First-principles data

| Formula | Symmetry | Method | Result |
|---|---|---|---|
| W2MoCr | P4/mmm | r²SCAN | field gradient Vzz (W) 0.03 ×10²¹ V/m²; field gradient Vzz (Mo) 2.22 ×10²¹ V/m²; field gradient's asymmetry (Mo) 0.00; quadrupole coupling size (Mo) 1.18 MHz; highest NQR line (Mo) 0.354 MHz; field gradient Vzz (Cr) -1.42 ×10²¹ V/m² |
| Y4PtAl | F-43m | r²SCAN | field gradient Vzz (Al) 1.47 ×10²¹ V/m²; field gradient's asymmetry (Al) 0.00; quadrupole coupling size (Al) 5.20 MHz; highest NQR line (Al) 1.56 MHz |